{"compound": "trigonal Fe3Be2Ge", "space_group": "P-3m1", "method": "r2SCAN", "largest local moment [Bohr magnetons]": 2.51, "saturation magnetization [T]": 1.26, "absolute DOS spin polarization at EF [%]": 56, "lowest energy among non-FM spin configurations, referenced to FM [meV per magnetic atom]": 16}
{"compound": "rhombohedral Ag2MnTeO6", "space_group": "R-3", "method": "PBE", "largest local moment [Bohr magnetons]": 2.59, "saturation magnetization [T]": 0.30, "lowest energy among non-FM spin configurations, referenced to FM [meV per magnetic atom]": 6}
{"compound": "tetragonal Pt2FeGa", "space_group": "I4/mmm", "method": "r2SCAN", "largest local moment [Bohr magnetons]": 3.23, "saturation magnetization [T]": 0.71, "absolute DOS spin polarization at EF [%]": 35, "lowest energy among non-FM spin configurations, referenced to FM [meV per magnetic atom]": 33}
{"compound": "tetragonal VPt2Zn", "space_group": "I4/mmm", "method": "r2SCAN", "largest local moment [Bohr magnetons]": 1.82, "saturation magnetization [T]": 0.00, "absolute DOS spin polarization at EF [%]": 0.0, "lowest energy among non-FM spin configurations, referenced to FM [meV per magnetic atom]": -18.1}
{"compound": "monoclinic Mn2V2O9", "space_group": "C2/m", "method": "r2SCAN", "largest local moment [Bohr magnetons]": 2.28, "saturation magnetization [T]": 0.00, "lowest energy among non-FM spin configurations, referenced to FM [meV per magnetic atom]": -30}
{"compound": "monoclinic Rb2Mn3O4", "space_group": "C2/c", "method": "r2SCAN", "largest local moment [Bohr magnetons]": 3.84, "saturation magnetization [T]": 0.00, "lowest energy among non-FM spin configurations, referenced to FM [meV per magnetic atom]": -201}
{"compound": "orthorhombic MnIrSi", "space_group": "Pnma", "experiment": "ordered moment 3.8 μB (for Mn, non-collinear cycloidal magnetic structure, neutron scattering)", "method": "r2SCAN", "largest local moment [Bohr magnetons]": 3.86, "saturation magnetization [T]": 0.00, "absolute DOS spin polarization at EF [%]": 0.0, "lowest energy among non-FM spin configurations, referenced to FM [meV per magnetic atom]": -25}
{"compound": "cubic MnGeO3", "space_group": "Pm-3m", "experiment": "MnGeO3 (orthorhombic, Pbca): ordered moment 4.27 μB (for Mn, 1.1 K, Mn II site)", "method": "r2SCAN", "largest local moment [Bohr magnetons]": 4.57, "saturation magnetization [T]": 0.00, "lowest energy among non-FM spin configurations, referenced to FM [meV per magnetic atom]": -19}